Simulation summary

| Compound | Symmetry | System | Theory | Remark | Result |
|---|---|---|---|---|---|
| K$_2$PdS$_2$ | Pbam, #55 | - | PET-OMAD-S (machine-learned potential) | - | lowest optical phonon at the zone centre (negative if imaginary) 45.41 cm⁻¹ |
| CrAl$_{12}$ | Im$\bar{3}$, #204 | - | DFT (PBEsol) | - | lowest optical phonon at the zone centre (negative if imaginary) 154.3 cm⁻¹ |
| AgSc$_2$AsSe$_2$ | I$\bar{4}$m2, #119 | - | DFT (PBEsol) | - | lowest optical phonon at the zone centre (negative if imaginary) 17.02 cm⁻¹; mean electronic relative permittivity 8.043; long-wavelength refractive index (mean over directions) 2.836 |
| C$_4$H$_3$Cl$_2$NS | P2$_1$/c, #14 | P = 1.5 GPa | r²SCAN+D3(BJ) | - | lowest optical phonon at the zone centre (negative if imaginary) 22.80 cm⁻¹ |
| BaLi$_4$P$_2$ | R$\bar{3}$m, #166 | - | PET-OMat-S (machine-learned potential) | - | lowest optical phonon at the zone centre (negative if imaginary) 87.36 cm⁻¹ |
| FePtAl$_2$ | P4/mmm, #123 | - | r2SCAN meta-GGA | - | lowest optical phonon at the zone centre (negative if imaginary) 138.8 cm⁻¹ |
| C$_{15}$H$_7$Cl$_2$N$_4$O$_2$ | P2$_1$/c, #14 | P = 0.5 GPa | r²SCAN+D3(BJ) | - | lowest optical phonon at the zone centre (negative if imaginary) 25.94 cm⁻¹ |
| BiPSe$_3$ | P2$_1$/m, #11 | - | PET-MAD-S 1.6 (machine-learned potential) | doubtful: it relaxed to a cell whose proportions differ from the given one's by over 8% | lowest optical phonon at the zone centre (negative if imaginary) -140.4 cm⁻¹ |
| TaFe$_3$ | Pm$\bar{3}$m, #221 | - | MACE-MPA-0 (machine-learned potential) | - | lowest optical phonon at the zone centre (negative if imaginary) 117.1 cm⁻¹ |
| In$_2$Al$_3$As$_3$Sb$_2$ | Imm2, #44 | - | PET-OMat-S (machine-learned potential) | - | lowest optical phonon at the zone centre (negative if imaginary) 36.57 cm⁻¹ |
| Ca$_2$ScFe$_3$O$_8$ | Cm, #8 | - | MACE-MPA-0 (machine-learned potential) | - | lowest optical phonon at the zone centre (negative if imaginary) 76.75 cm⁻¹ |
| Pd$_5$Au | C2/m, #12 | - | PET-OMat-S (machine-learned potential) | - | lowest optical phonon at the zone centre (negative if imaginary) 85.54 cm⁻¹ |
| Nb$_4$Co$_3$Ni | Amm2, #38 | - | DFT (PBEsol) | - | lowest optical phonon at the zone centre (negative if imaginary) -32.70 cm⁻¹ |
| Ti$_5$Ni$_6$Al | Immm, #71 | - | DFT (PBEsol) | - | lowest optical phonon at the zone centre (negative if imaginary) -45.84 cm⁻¹ |
| BaLaFeTaO$_6$ | I$\bar{4}$, #82 | - | MACE-MPA-0 (machine-learned potential) | - | lowest optical phonon at the zone centre (negative if imaginary) -104.5 cm⁻¹ |
| Mn4FePd3 | Pmmm | - | SevenNet-l3i5 (machine-learned potential) | - | lowest optical phonon at the zone centre (negative if imaginary) -93.41 cm⁻¹ |
| NpS$_2$ | P4/nmm, #129 | - | MACE-MPA-0 (machine-learned potential) | - | lowest optical phonon at the zone centre (negative if imaginary) 58.56 cm⁻¹ |
| BaPdBN | P4/nmm | - | PET-OMat-S (machine-learned potential) | - | lowest optical phonon at the zone centre (negative if imaginary) 82.60 cm⁻¹ |
| Rb$_2$LiPF$_6$ | Fm$\bar{3}$m, #225 | - | PET-MAD-S 1.6+D3(BJ) (machine-learned potential) | - | lowest optical phonon at the zone centre (negative if imaginary) -237.2 cm⁻¹ |
| BaSrO$_2$ | P$\bar{6}$m2, #187 | under uniaxial strain of +2% in the [11$\bar{2}$0] direction, other dimensions fixed | DFT (PBEsol) | - | lowest optical phonon at the zone centre (negative if imaginary) 93.87 cm⁻¹; mean electronic relative permittivity 4.349; long-wavelength refractive index (mean over directions) 2.086 |
| Mg4HfGeO8 | C2/m | - | SevenNet-l3i5 (machine-learned potential) | - | lowest optical phonon at the zone centre (negative if imaginary) 94.12 cm⁻¹ |
| PbGeSi$_4$N$_8$ | Pm, #6 | - | MACE-MPA-0 (machine-learned potential) | - | lowest optical phonon at the zone centre (negative if imaginary) 53.68 cm⁻¹ |
| Ag$_2$POF$_5$ | Imm2, #44 | - | AM05 | - | lowest optical phonon at the zone centre (negative if imaginary) -36.94 cm⁻¹ |
| MnFe$_2$Al$_3$ | P4/mmm, #123 | - | DFT (PBEsol) | - | lowest optical phonon at the zone centre (negative if imaginary) 173.7 cm⁻¹ |
| Ti$_3$Mo$_5$ | Imm2, #44 | - | PET-OMAD-S (machine-learned potential) | - | lowest optical phonon at the zone centre (negative if imaginary) 97.17 cm⁻¹ |
| C6H9AlF3NO | P21/c | - | SevenNet-l3i5+D3(BJ) (machine-learned potential) | - | lowest optical phonon at the zone centre (negative if imaginary) 24.50 cm⁻¹ |
| Fe$_4$IrIn$_5$ | P4/mmm, #123 | - | SevenNet-l3i5 (machine-learned potential) | doubtful: it relaxed to a cell whose proportions differ from the given one's by over 8% | lowest optical phonon at the zone centre (negative if imaginary) 43.63 cm⁻¹ |
| AgBiS2 | P4mm | - | r2SCAN meta-GGA | - | lowest optical phonon at the zone centre (negative if imaginary) -26.53 cm⁻¹ |
| Cu$_2$SnSiP$_4$ | I$\bar{4}$, #82 | - | PET-OMat-S (machine-learned potential) | - | lowest optical phonon at the zone centre (negative if imaginary) 91.45 cm⁻¹ |
| Sn$_7$Ge$_4$Si | P3m1, #156 | - | PET-OMat-S (machine-learned potential) | - | lowest optical phonon at the zone centre (negative if imaginary) 23.19 cm⁻¹ |
| Lu3IrCo2 | P-3m1 | - | SevenNet-0 (machine-learned potential) | - | lowest optical phonon at the zone centre (negative if imaginary) -25.51 cm⁻¹ |
| Sr$_3$Ca$_3$As$_4$N$_2$ | P$\bar{6}$2m, #189 | - | PET-OMAD-S+D3(BJ) (machine-learned potential) | - | lowest optical phonon at the zone centre (negative if imaginary) 72.22 cm⁻¹ |